First-principles data

PBEsol gives IrCr (P4/mmm) a mean Fermi velocity of 4.266 10⁵ m/s.

vdW-DF-C09 gives InNi$_3$ (I4/mmm) a mean Fermi velocity of 1.845 10⁵ m/s.

TASK predicts that BaBi3 (Pm-3m) (remark: doubtful) has a mean Fermi velocity of 7.374 10⁵ m/s.

r2SCAN+D4+SOC gives AgZn2Ga (P4/mmm) (remark: doubtful) a mean Fermi velocity of 10.75 10⁵ m/s.